PET-OMat-S (machine-learned potential) run on Co2HfSi2 (#139), (110) biaxial strain, ε = +2% (remark: without LO-TO splitting) finished: maximum zone-center phonon frequency (no LO-TO splitting) = 478 1/cm
LDA (VWN) run on YPdIn (#189) finished: electronic density of states near the Fermi level (within about 0.2 eV) = 0.700 states/eV per atom
PBEsol run on NbTiFe (Imma) finished: lowest zone-center optical phonon frequency (negative if imaginary) = 61.92 1/cm
HSE06 run on ordered Hg0.5Zn0.5Se (#26) finished: theoretical VBM–CBM gap = 0.98 eV